DFT results

When ZnSe (F-43m) with P replacing 1.56% of the Se atoms (3.4×10²⁰ cm⁻³) (neutral dopants arranged periodically, fixed undoped r2SCAN cell, without spin-orbit interaction) is calculated with DFT (r2SCAN) (remark: the same calculation in HSE06 missed its lab check), the calculated change in the band gap (undoped host with as many holes in jellium) is 0.009 eV, the rise of the absorption edge (undoped host with as many holes in jellium) is 0.195 eV, the optical effective mass (undoped host with as many holes in jellium) is 0.682 m_e and the unscreened plasma energy (undoped host with as many holes in jellium) is 0.833 eV.
When MgZnO2 (Pmc2₁) with Sb replacing 3.12% of the Zn atoms, a dopant density of 6.6×10²⁰ cm⁻³ (long-range-ordered alloy, q = 0 dopant with periodic images, r2SCAN lattice of the undoped host, site point group m, no SOC) is calculated with DFT (r2SCAN) (remark: the same calculation in HSE06 missed its lab check; another form is close in energy, and other methods may prefer it), the calculated change in the band gap (undoped host with as many electrons in jellium) is -0.014 eV, the rise of the absorption edge (undoped host with as many electrons in jellium) is 0.747 eV, the optical effective mass (undoped host with as many electrons in jellium) is 0.438 m_e and the unscreened plasma energy (undoped host with as many electrons in jellium) is 1.44 eV.
We ran LAK on r²SCAN geometries on ZnTe (F-43m) with Al replacing 3.12% of the Zn atoms (5.6×10²⁰ cm⁻³) (periodic doping, neutral charge state, lattice vectors held at pristine r2SCAN+rVV10 values, SOC off) (remark: the same calculation in HSE06 missed its lab check) and found that its calculated change in the band gap (undoped host with as many electrons in jellium) is -0.006 eV.
When InSb (F-43m) with Te replacing 3.12% of the Sb atoms (4.5×10²⁰ cm⁻³) (periodic doping, neutral charge state, lattice vectors held at pristine r2SCAN+rVV10 values, SOC off) is calculated with DFT (r2SCAN) (remark: the same calculation in HSE06 missed its lab check), the calculated change in the band gap (undoped host with as many electrons in jellium) is -0.002 eV.
We ran LAK on r²SCAN geometries on Ta-doped anatase TiO2 (I41/amd) with 3.12% of the Ti sites substituted (9.1×10²⁰ cm⁻³) (neutral dopants arranged periodically, fixed undoped r2SCAN cell, without spin-orbit interaction) (remark: the same calculation in HSE06 missed its lab check) and found that its calculated change in the band gap (undoped host with as many electrons in jellium) is 0.041 eV, its optical effective mass (undoped host with as many electrons in jellium) is 0.906 m_e and its unscreened plasma energy (undoped host with as many electrons in jellium) is 1.18 eV.
We ran DFT (r2SCAN) on SnO2 (P42/mnm) with I on 3.12% of the O sites (1.7×10²¹ cm⁻³) (periodic array of neutral dopants, at the undoped r2SCAN lattice, site symmetry m, no spin-orbit coupling) (remark: the same calculation in HSE06 missed its lab check; the host is distorted throughout the cell; another form is close in energy, and other methods may prefer it) and found that its calculated change in the band gap (undoped host with as many electrons in jellium) is -0.012 eV, its rise of the absorption edge (undoped host with as many electrons in jellium) is 1.813 eV, its optical effective mass (undoped host with as many electrons in jellium) is 0.453 m_e and its unscreened plasma energy (undoped host with as many electrons in jellium) is 2.29 eV.
When 3C-SiC (space group F-43m) with 1.56% of the Si atoms replaced by B (7.6×10²⁰ cm⁻³) (neutral dopants arranged periodically, fixed undoped r2SCAN cell, without spin-orbit interaction) is calculated with DFT (r2SCAN) (remark: the same calculation in HSE06 missed its lab check), the calculated change in the band gap (undoped host with as many holes in jellium) is 0.019 eV, the optical effective mass (undoped host with as many holes in jellium) is 0.690 m_e and the unscreened plasma energy (undoped host with as many holes in jellium) is 1.23 eV.
When AlP (F-43m) with C on 1.56% of the P sites (3.8×10²⁰ cm⁻³) (periodic array of neutral dopants, at the undoped r2SCAN lattice, no spin-orbit coupling) is calculated with LAK on r²SCAN geometries (remark: the same calculation in HSE06 missed its lab check), the calculated change in the band gap (undoped host with as many holes in jellium) is 0.013 eV, the optical effective mass (undoped host with as many holes in jellium) is 0.661 m_e and the unscreened plasma energy (undoped host with as many holes in jellium) is 0.890 eV.
When 2H-stacked MoTe2 (P63/mmc) in which arsenic substitutes for 1% of the tellurium atoms (impurity density 2.6×10²⁰ cm⁻³) (layered bulk, neutral dopants in a periodic supercell, undoped r2SCAN+rVV10 lattice parameters, without SOC) is calculated with r²SCAN on r²SCAN+rVV10 geometries (remark: the same calculation in HSE06 missed its lab check), the calculated change in the band gap (undoped host with as many holes in jellium) is 0.003 eV.
We ran DFT (r2SCAN) on AlSb (F-43m) with Ge replacing 3.12% of the Sb atoms (5.4×10²⁰ cm⁻³) (periodic doping, neutral charge state, lattice vectors held at pristine r2SCAN+rVV10 values, SOC off) (remark: the same calculation in HSE06 missed its lab check) and found that its calculated change in the band gap (undoped host with as many holes in jellium) is 0.017 eV, its optical effective mass (undoped host with as many holes in jellium) is 0.419 m_e and its unscreened plasma energy (undoped host with as many holes in jellium) is 1.33 eV.